Computed values

formula & symmetry & functional & result \\
\hline
AuPt2Sc5 & Pbam & DFT (r2SCAN) & volume 20.1 Å³/atom \\
Rb4MgCdPb2 & C2/m & DFT (r2SCAN) & nearest neighbours (Mg–Pb) 2.84 Å; nearest neighbours (Cd–Pb) 2.85 Å; nearest neighbours (Rb–Pb) 3.95 Å \\